Computed values

crystal & symmetry & system & functional & remark & result \\
\hline
monoclinic ordered Mg$_{0.25}$Cd$_{0.25}$Zn$_{0.5}$O & Pm & +3% (100) biaxial strain & PBE & - & cell volume per atom 13 Å^3/atom \\
trigonal Ba$_{3}$ZrTi$_{2}$O$_{9}$ & P-3m1 & - & PW91 & - & cell volume per atom 14 Å^3/atom \\
CuIn & R-3m & - & PET-OMAD-S (machine-learned potential) & - & ΔH$_{f}$ 0.2 eV atom⁻¹ \\
Cr4S3OBr4 & - & sheet, +0.5% biaxial strain in its plane & LDA & doubtful & E$_{vac}$ − E$_{CBM}$ 5.5 eV \\
monoclinic ScAl$_{2}$BN$_{4}$ & Pm & - & PBE & - & electron effective mass m* 0.49 m_e \\
ScIn2Ga3N6 & P31m & - & MACE-MPA-0 (machine-learned potential) & - & lowest zone-center optical phonon frequency (negative if imaginary) 100.2 cm^-1 \\
rhombohedral Ga$_{8}$P$_{3}$NAs$_{4}$ & R3m & - & GFN1-xTB (tight binding) & - & cell volume per atom 22 Å^3/atom \\
tetragonal ordered W$_{0.5}$Mo$_{0.5}$O$_{3}$ & P4mm & - & r2SCAN & - & cell volume per atom 14 Å^3/atom \\